Simulation summary

With r²SCAN+rVV10//rev-vdW-DF2, we obtain for H elimination from adsorbed CH₃ to adsorbed CH₂ on Si-terminated PtSi(011) (lattice axes b < a < c) carrying 15.8 preadsorbed Si/nm² (simulation cell of 1.58 nm² in the surface plane) (remark: not checked against measurements; the surface itself rearranges; the layer rearranges into a lower form than its reference; an adsorbed state may be short-lived; the search may have missed a lower arrangement of the layer) a surface reaction energy ΔE, each adsorbate in its own cell of 0.14 eV.

With rev-vdW-DF2, we obtain for the decomposition of surface Rh(acac)(CO) to Rh(acac)* and adsorbed CO on Rh(100) (acac: acetylacetonate) (remark: this method puts whole depositions too far uphill) a surface reaction energy ΔE, each adsorbate in its own cell of 0.16 eV.

With optB88-vdW//rev-vdW-DF2, we obtain for the reaction Ir(EtCp)(chd)* + O* → Ir(cyclo[CH2CHCHCHCHCH])(EtCp)* + OH* on Ir(100) (chd: 1,3-cyclohexadiene) (remark: this method puts whole depositions too far uphill; an adsorbed state has a lower form, perhaps behind a barrier; an adsorbate's ring lies on the surface, and has nearly left its metal) a surface reaction energy ΔE, each adsorbate in its own cell of -3.75 eV.

With r²SCAN+rVV10, we obtain for the reaction OH* + H2O2 → OOH* + H2O (surface group's replacement) on α-Al₂O₃(0001) bearing 15.3 bridging OH per nm² (hydroxylated) (periodic cell with a 1.37 nm² cross section) (remark: not checked against measurements; the product isn't quite the equation's) a final-state energy with the by-product desorbed, referenced to the isolated reactants of 2.34 eV, a ΔE_rxn from separated reactants to products still adsorbed on the surface of 1.22 eV and a desorption energy E_des of the gaseous product of 1.12 eV.